TaO2 (Pbca); r2SCAN; real part of the dielectric function at 633 nm: 6.3; ε_2 at 633 nm: 16
rhombohedral Sn2SeI2 (R-3m); r2SCAN+rVV10; m_n* parallel to the (001) plane: 0.24 m_0; effective mass of electrons along the crystallographic c axis: 0.53 m_0
monoclinic ZrIn2Na2S6 (C2/m); r2SCAN; V/N: 22.7 Å³/atom
triclinic TcRbHCl6 (P1); r2SCAN+rVV10; maximum sphere-projected spin moment: 1.98 Bohr magnetons
tetragonal InZn2Sc2 (P4/mbm); r2SCAN; intraband plasma frequency: 3.70 eV; root-mean-square Fermi velocity: 4.29 ×10⁵ m/s; ρ_0λ product: 16.1 ×10⁻¹⁶ Ω m²; lowest free-carrier plasma energy: 2.76 eV; maximum plasma energy ħω_p: 5.08 eV; best-axis ρλ: 8.43 ×10⁻¹⁶ Ω m²
orthorhombic InMn2Hf2 (Cmmm); r2SCAN; theoretical band gap: 0.00 eV
orthorhombic AuHgNaS2 (Pccm); r2SCAN+rVV10 shifted to the HSE06 gap; photon energy hν at the 1 per micron onset of direct absorption: 2.84 eV; theoretical onset–gap separation (E_onset − E_gap): 0.25 eV; photon energy hν at the 10 per micron onset of direct absorption: 3.24 eV; direct optical absorption coefficient α at λ = 589 nm: 0.00 per μm; ideal solar cell efficiency for a 0.5 μm thick absorber with direct absorption only: 5.9 %
tetragonal SrLaAlO4 (SLAO) (I4mm); HSE06; theoretical direct gap E_g^dir: 4.77 eV; bandgap calculated with spin–orbit coupling (SOC): 4.54 eV